Calculated properties

Formula, System, Method, Remark, Bader charge of C (ground state) [e], "Bader charge of C (with the core hole, counting its charge) [e]", Adsorbate's gain of Bader electrons with the core hole (which overstates the charge transfer)
bare Ir(111), "C atom (bonded to 3 C, and to Ir of the surface) of intact adsorbed (1,3-cyclohexadiene)(methylcyclopentadienyl)iridium, coverage 0.98 per nm²", r2SCAN on r2SCAN+rVV10 geometries, "partly dissociated, with a bond stretched by over 18%", -0.05, -1.13, 0.95